Simulation summary

mBJ gives monoclinic Ga4Al3As7 in C2 (C2 atomic arrangement with 62% mixed pairs) a m_e* of 0.12 m_0.
r2SCAN+D4 predicts that monoclinic tetraphosphorus nonasulfide in P2_1/c ([100] axis strained by +2%, remaining dimensions unchanged) (remark: doubtful) has a m_e* of 1.78 m_0.
SCAN gives Bi2O3 in P-421c (+1% biaxial strain in the (001) plane, other dimensions held) a m_e* of 0.35 m_0.
DFT (r2SCAN) gives orthorhombic ordered CsMg0.5Cd0.5Sb0.75P0.25 in Fmm2 (at 1.5 GPa) a m_e* of 0.24 m_0.
r2SCAN+D3(BJ) gives 2H-stannic sulfide ([1-100]–[11-20] shear strain: +1.2%) (remark: doubtful) a m_e* of 0.43 m_0.
r2SCAN+D3(BJ) predicts that monoclinic C14H18Ag2Cl4N2 in C2/m (-1.5% biaxial strain parallel to (001)) (remark: doubtful) has a m_e* of 1.51 m_0.
DFT (PBEsol) gives trigonal Mg3Cd2ZnS6 in P3m1 a m_e* of 0.20 m_0.
optB88-vdW predicts that Sn6H14O5 in C2 (at 3 GPa) has a m_e* of 0.58 m_0.
rVV10 gives triclinic C22H24Se4 in P-1 (with the lattice vectors of C22H24S4) (remark: doubtful) a m_e* of 2.96 m_0.
DFT (r2SCAN) predicts that monoclinic ordered Rb0.5Li0.5HBrCl in C2 ([010] axis strained by +2.4%, remaining dimensions unchanged) has a m_e* of 0.44 m_0.
SCAN gives Ga5Al3TeSe7 in P3m1 (-2.25% biaxial strain in the (0001) plane) (remark: doubtful) a m_e* of 0.61 m_0.
DFT (PBEsol) predicts that wolframite-type gallium orthotantalate (+3% biaxial strain parallel to (001)) has a m_e* of 0.91 m_0.
DFT (r2SCAN) predicts that rhombohedral lanthanum aluminum oxide ([1-100]–[11-20] shear strain: +1.2%) has a m_e* of 0.62 m_0.
DFT (r2SCAN) predicts that monoclinic Cd2TaN3 in C2/m ([100] axis strained by +2.4%, remaining dimensions unchanged) has a m_e* of 0.29 m_0.
hybrid DFT (HSE06) gives normal spinel magnesium aluminium oxide (-0.5% biaxial strain parallel to (110)) a m_e* of 0.39 m_0.
DFT (LDA) predicts that rhombohedral SnZnSi2O6 in R3 has a m_e* of 0.90 m_0.
r2SCAN+D3(BJ) predicts that montroydite (mercury oxide) has a m_e* of 1.17 m_0.
DFT (r2SCAN) gives trigonal Mg2SiS4 in P-3m1 ([11-20] axis strained by +2%, remaining dimensions unchanged) a m_e* of 0.33 m_0.
hybrid DFT (HSE06) gives orthorhombic Si2CN4 in Aea2 (uniaxial strain ∥ [010]: +0.5%) a m_e* of 0.92 m_0.
r2SCAN+rVV10 predicts that C6H10INO2 in P-1 (at 8 GPa) (remark: doubtful) has a m_e* of 3.71 m_0.
PBEsol+D3(BJ)-ATM gives orthorhombic barium titanium oxide in Amm2 ([001]–[010] shear strain: +1.8%) a m_e* of 0.61 m_0. As measured, BaTiO3 (P4mm) has an electron mass of 6.5 m_e (n-type).
r2SCAN+D3(BJ) predicts that C18H10Cl2O2S2 in P-1 (remark: doubtful) has a m_e* of 5.53 m_0.
DFT (LDA) gives monoclinic MgIn2HfN4 in P2/m a m_e* of 0.28 m_0.
r2SCAN+D4 predicts that monoclinic C2H6Zn in P2_1/c (at 4 GPa) has a m_e* of 0.86 m_0.
rev-vdW-DF2 gives monoclinic WSSe in Pm (remark: doubtful) a m_e* of 0.50 m_0.
DFT (LDA) predicts that monoclinic TlNbOBr4 in C2 (+1.6% biaxial strain in (010), no Poisson relaxation) has a m_e* of 0.75 m_0.
vdW-DF-cx predicts that triclinic C8H12S4 in P-1 (remark: doubtful) has a m_e* of 2.70 m_0.
DFT (PBEsol) gives monoclinic In2SnGeO7 in Cm a m_e* of 0.22 m_0.
DFT (PBEsol) gives RuAgF6 in P-31c a m_e* of 2.97 m_0.
hybrid DFT (HSE06) gives tetragonal Li5PSe in P4/mmm a m_e* of 0.44 m_0.
DFT (PBEsol) gives PbMn2Cl6 in P-31m (+2% uniaxial strain along [0001], other dimensions held) a m_e* of 1.20 m_0.
DFT (r2SCAN) gives orthorhombic carbon diselenide in Cmce (at 3 GPa) a m_e* of 0.72 m_0.